Calculated properties

The W impurity on the (100) surface of Cu (Fm$\bar{3}$m) (unreconstructed, with the step along [011], on the vicinal (9 -1 1) surface with terraces 11.4 Å wide, one W per 7.6 Å of step, with W in place of a top-layer Cu atom in the terrace's middle) was studied in DFT (PBEsol) (remark: converged only to about 0.04 eV), where its change in the work function from the clean surface's equals 0.09 eV.